Computed values

| Crystal | Space group | Case | Theory | Phonon thermal conductivity κph in the best heat-conducting direction at room temperature (Boltzmann transport, PBEsol functional) [W/(m K)] | Average lattice thermal conductivity of the isotopically pure crystal at room temperature (BTE, PBEsol) [W/(m K)] | τ_4ph⁻¹/τ_tot⁻¹ of heat-carrying modes (300 K, BTE, PBEsol) [%] | MFP above which phonons contribute half of κL at room temperature from the Boltzmann transport equation with PBEsol [nm] |
|---|---|---|---|---|---|---|---|
| BaPt2O4 | Pnma, orthorhombic | temperature: 300 | PBEsol | 18.90 | 10.02 | 4 | 24.9 |